{"compound": "HfO2", "space_group": "Pca21", "system": "F on O's site next to Ti on Hf's site, charge 0, spin 1/2, on the O site with 3 Hf at a mean 2.10 Å, about C1 symmetry, nucleus: Hf with 7 O at 2.04 to 2.23 Å, 3.33 Å from the atom with the most spin", "method": "r2SCAN on HSE06 geometries", "remark": "the electron may be partly the host's own", "atomic spin population (Voronoi partitioning) [electrons]": 0.004}
{"compound": "reaction HI* → H* + I* on Si-terminated PtSi(011) (axes b < a < c) precovered with 6.3 I per nm²", "system": "periodic surface cell of 1.58 square nanometres", "method": "RPBE//rev-vdW-DF2", "remark": "the surface itself rearranges; the clean surface's value is doubtful", "difference in gas-referenced transition-state energy between the covered and clean surfaces (covered − clean) [eV]": 1.55}
{"compound": "CH₂CH₂OH* on Ru(0001) at an acac precoverage of 2.5 nm⁻²", "system": "1.59 nm² cell, acac: acetylacetonate", "method": "optB88-vdW//rev-vdW-DF2", "remark": "the same calculation in rev-vdW-DF2 missed its lab check on clean surfaces; the clean surface's cell may differ in width", "ΔΔE_ads vs. clean surface (positive = weaker binding) [eV]": 0.20}
{"compound": "sinoite (disilicon dinitride oxide)", "system": "Bi-for-Si substitution, charge 0, spin 1/2, about C1 symmetry, nucleus: Si with 1 O at 1.61 Å and 3 N at 1.68 to 1.75 Å, 4.83 Å from the atom with the most spin", "method": "HSE06", "remark": "the isotropic part lacks core polarization", "²⁹Si HFC Axx (principal value of smallest magnitude) [MHz]": 4.42, "²⁹Si A-tensor principal component of second-largest magnitude [MHz]": 8.14, "largest-magnitude principal value of the ²⁹Si hyperfine tensor [MHz]": 8.58}
{"compound": "first transition state in the aqueous cleavage of the Si-O bond of Si(CH2CH2CF3)(CH3)2-OSiH3 (a cluster model of a silylated oxide or low-k film) by water", "system": "3 further explicit waters, in pure water, associative path; at this point: Si-O forms", "method": "B3LYP-D4/C-PCM", "internuclear distance of the scissile Si–O bond to the leaving group [Å]": 1.837, "abs(ν_imag) [1/cm]": 56, "interatomic distance r(Si-O) for the developing bond [Å]": 1.972, "angle between the incoming and leaving groups at the reaction center [°]": 77}
{"compound": "rutile germania", "space_group": "P4₂/mnm, No. 136", "system": "As–As defect pair (As_Ge–As_Ge), net charge +1, spin state S = 1/2, defect symmetry ~C2v", "method": "PBEsol on HSE06 geometries", "remark": "this charge is never the stable one", "combined contribution of all arsenic atoms to the net spin magnetisation [electrons]": 0.26, "combined contribution of all germanium atoms to the net spin magnetisation [electrons]": 0.12, "combined contribution of all oxygen atoms to the net spin magnetisation [electrons]": 0.63}
{"compound": "MgO", "space_group": "Fm-3m", "system": "Ga on Mg's site next to a vacancy of O, charge +1", "method": "r²SCAN", "remark": "such values missed their lab check, which had only other elements; the frozen core may make Mg's shifts 10 to 20% too large", "Mg 2p binding-energy shift from the defect-free crystal in the initial-state approximation (average of 4 atoms 2.4 Å from the defect center) [eV]": 0.59, "initial-state ΔBE(Mg 2p) vs. defect-free crystal (single atom at r = 3.1 Å from defect center) [eV]": 0.63}
{"compound": "CoSi2", "space_group": "Fm-3m", "system": "cleavage through a sheet of Ta on Co sites in the (111) plane, fluorite-type structure, 2.05 Ta per nm² or 1 per 4 primitive cells of the plane, neutral cell, cut between atomic planes 1.53 Å apart, with Si outermost on both sides", "method": "r²SCAN", "unrelaxed separation energy at an opening displacement of 0.25 Å [J/m²]": 0.383, "unrelaxed separation energy at an opening displacement of 0.45 Å [J/m²]": 0.948, "unrelaxed separation energy at an opening displacement of 0.65 Å [J/m²]": 1.515, "unrelaxed separation energy at an opening displacement of 0.9 Å [J/m²]": 2.103, "unrelaxed separation energy at an opening displacement of 1.4 Å [J/m²]": 2.799, "unrelaxed separation energy at an opening displacement of 2.2 Å [J/m²]": 3.151}
{"compound": "cubic BaSnO₃ (barium tin oxide)", "space_group": "Pm3̄m, No. 221", "system": "cubic perovskite, uniaxial tension along [111], lateral stresses relaxed", "method": "r²SCAN", "interatomic distance of the most elongated Ba-O neighbor pair at 0% strain in tension [Å]": 2.922, "interatomic distance of the most elongated Ba-O neighbor pair at 1% strain in tension [Å]": 2.940, "interatomic distance of the most elongated Ba-O neighbor pair at 2.5% strain in tension [Å]": 2.966, "interatomic distance of the most elongated Ba-O neighbor pair at 5% strain in tension [Å]": 3.011, "interatomic distance of the most elongated Ba-O neighbor pair at 7.5% strain in tension [Å]": 3.056, "interatomic distance of the most elongated Ba-O neighbor pair at 10% strain in tension [Å]": 3.103}
{"compound": "rutile titania", "space_group": "P4₂/mnm, No. 136", "system": "F–F defect pair (F_O–F_O), charge +1, spin 1/2, about C1 symmetry, nucleus: Ti with 6 O at 1.86 to 2.03 Å, 2.87 Å from the atom with the most spin", "method": "HSE06", "remark": "hardly checked against measurements for such a metal; this charge is never the stable one; much of the isotropic part may be the PAW potential's error; the orbital term is left out, and may be large", "principal value of A(⁴⁷Ti) with the smallest magnitude [MHz]": -0.60, "⁴⁷Ti principal hyperfine coupling constant (intermediate in magnitude) [MHz]": 1.72, "principal value of A(⁴⁷Ti) with the largest magnitude [MHz]": 3.37, "core-polarization contribution to the ⁴⁷Ti isotropic hyperfine coupling [MHz]": 4.52}
{"compound": "Q³ α-cristobalite SiO₂(101) surface (4.9 SiOH nm⁻²)", "system": "band of the O-H stretch of weakly hydrogen-bonded OH bonded to Si (the lower in wavenumber of 2 such; one mode per cell) at the reacting site before the step O-H* + Ir(EtCp)(cod) → O-Ir(cod)* + EtCpH (cod = 1,5-cyclooctadiene), slab model with a cell area of 1.6 nm²", "method": "r2SCAN+rVV10", "average length of the bonds undergoing the stretching vibration [Å]": 0.968, "Cartesian force constant of the bonded pair projected onto the bond axis [eV/Å²]": 47.1, "HB length (H...O) [Å]": 2.30}
{"compound": "diamond cubic silicon", "space_group": "Fd3̄m, No. 227", "system": "Sn–Cr defect pair (Sn_Si–Crᵢ), charge +1, spin 5/2, about C2v symmetry, nucleus: Si with 4 Si at 2.33 to 2.42 Å and 1 Cr at 2.48 Å, 2.48 Å from the atom with the most spin, mean of 2 alike", "method": "r2SCAN on HSE06 geometries", "atomic spin population (Voronoi partitioning) [electrons]": 0.107}
{"compound": "reaction Rh(acac)(cod)* → Rh(cod)* + acac* on Rh(111) precovered with 7.6 O per nm²", "system": "1.57 nm² cell, acac: acetylacetonate, cod: 1,5-cyclooctadiene", "method": "harmonic transition-state theory on RPBE//rev-vdW-DF2", "remark": "the layer has a lower arrangement that the search missed; the layer rearranges into a higher form than its reference, and a lower one may exist; the search may have missed a lower arrangement of the layer; may be too fast, as any rise to the separated fragments isn't counted", "log10(reaction probability per collision from the gas) at 300 °C, site blocking by the layer ignored": -28.1}
{"compound": "a-HfO₂/1L-WSe₂ heterostructure", "system": "O atom (bonded to 3 Hf at 1.98 to 2.18 Å; 5.1 Å from the defect's centre; 3.3 Å into the amorphous HfO2 from the interface) at a Se vacancy with added 2 F (charge -1; spin moment 1 μB; 1.3 Å into the monolayer WSe2 from the interface) in a stack", "method": "HSE06 on HSE06+D3(BJ) geometries", "remark": "one small model of the interface", "IAO atomic charge of oxygen in the electronic ground state [e]": -0.78}
{"compound": "amorphous In-Zn-O with In:Zn = 1:5", "system": "O atom (neighbours Zn at 2.02 Å (which has 4 O), Zn at 2.04 Å (5 O), Zn at 2.05 Å (4 O), In at 2.20 Å (6 O), Zn at 2.28 Å (5 O)), pristine structure from quench run 5, 1 eV line broadening, absolute energy scale set by the measured peak of ZnO", "method": "r2SCAN with a full core hole", "remark": "such values missed their lab check; a learned potential made the glass", "E_onset (O K-edge, σ = 0.25 Mb) [eV]": 532.25, "center of gravity of the O K-edge absorption from 528 to 548 eV [eV]": 538.47, "X-ray absorption peak energy Ep (O K edge, 1st of 2 peaks) [eV]": 533.7, "hν at the 2nd of 2 O K-edge absorption maxima [eV]": 537.9}
{"compound": "clean (111) surface of palladium", "system": "surface Pd atom (bonded to 9 Pd, and to Cl of the adsorbate; 0.1 Å above the adsorbate-free surface's top heavy atom; one of 7 alike) beside the adsorbed product of the step MoCl5 → MoCl4* + Cl*, surface coverage 0.95 nm⁻²", "method": "RPBE ΔSCF on r2SCAN+rVV10 geometries", "remark": "its lab check passed, but had no case like this; may be in another magnetic state; the product may have lower forms", "EB(Pd 3d5/2) (EF = 0, calibrated to one experimental line) [eV]": 334.93, "EB(Pd 3d5/2) − EB(substrate Pd 3d5/2) [eV]": -0.15}